Simulation summary

At the optB88-vdW on rev-vdW-DF2 geometries level, an ordered monolayer of the carboxylic acid C19H38O2 (R-COOH → RCOO* + H*, R = octadecyl, H* on a surface anion) on unpassivated (10-10) face of wurtzite ZnO (coverage 2.98 molecules nm⁻², 1 per surface cell) (remark: this kind of calculation missed its lab check; such changes were mostly too negative) shows a change in work function after coating, taken as the vacuum-level step with band bending neglected of -0.77 eV.

At the rev-vdW-DF2 level, an ordered monolayer of the alcohol C8H18O (R-OH → RO* + H*, R = octyl, H* on a surface anion) on (-111) face of bare monoclinic ZrO2 (coverage 2.25 molecules nm⁻², 1 per surface cell) (remark: this kind of calculation missed its lab check; such changes were mostly too negative) shows a change in work function after coating, taken as the vacuum-level step with band bending neglected of -1.05 eV.

At the optB88-vdW on rev-vdW-DF2 geometries level, an ordered monolayer of the thiol C6HF5S (R-SH → RS* + ½ H2, R = pentafluorophenyl) on pristine (110) facet of Ta (coverage 4.35 molecules nm⁻², 2 per surface cell) (remark: this kind of calculation missed its lab check; such changes were mostly too negative; noisy by about 0.05 eV) shows a work-function modification Δϕ due to the coating of -0.16 eV.

At the r2SCAN+rVV10 on rev-vdW-DF2 geometries level, an ordered monolayer of the phosphonic acid C7H9O3P (R-PO(OH)2 → RPO3H* + ½ H2, R = benzyl) on pristine (111) facet of Pt (coverage 4.28 molecules nm⁻², 2 per surface cell) (remark: this kind of calculation missed its lab check; such changes were mostly too negative) shows a work-function modification Δϕ due to the coating of -1.78 eV.

According to BEEF-vdW on rev-vdW-DF2 geometries, an ordered monolayer of the alcohol C10H5F17O (R-OH → RO* + H*, R = 1H,1H,2H,2H-perfluorodecyl, H* on a surface anion) on bare monoclinic HfO2(001) (1.9 molecules per nm², 1 per cell) (remark: this kind of calculation missed its lab check; such changes were mostly too negative; the surface may rebuild to a lower form; the reference surface relaxed to a lower form) has a change in work function after coating, taken as the vacuum-level step with band bending neglected of -0.56 eV.

At the optB88-vdW on rev-vdW-DF2 geometries level, an ordered monolayer of the sulfonic acid C10H5F17O3S (R-SO3H → RSO3* + H*, R = 1H,1H,2H,2H-perfluorodecyl, H* on a surface anion) on pristine MgO(100) (coverage 3.79 molecules nm⁻², 2 per surface cell) (remark: this kind of calculation missed its lab check; such changes were mostly too negative) shows a change in work function after coating, taken as the vacuum-level step with band bending neglected of 2.45 eV.

At the rev-vdW-DF2 level, an ordered monolayer of the thiol C10H5F17S (R-SH → RS* + H*, R = 1H,1H,2H,2H-perfluorodecyl, H* on a surface anion) on clean α-Al2O3(1-102) surface (coverage 3.08 molecules nm⁻², 3 per surface cell) (remark: this kind of calculation missed its lab check; such changes were mostly too negative) shows a change in work function after coating, taken as the vacuum-level step with band bending neglected of 1.16 eV.

According to rev-vdW-DF2, an ordered monolayer of the phosphonic acid C12H24F3O3P (R-PO(OH)2 → RPO3H* + H*, R = 12,12,12-trifluorododecyl, H* on a surface anion) on rutile SnO2, clean (110) surface (coverage 2.33 molecules nm⁻², 1 per surface cell) (remark: this kind of calculation missed its lab check; sensitive to the slab's thickness; such changes were mostly too negative; protons moved, so the layer isn't quite the equation's product) has a change in work function after coating, taken as the vacuum-level step with band bending neglected of -0.90 eV.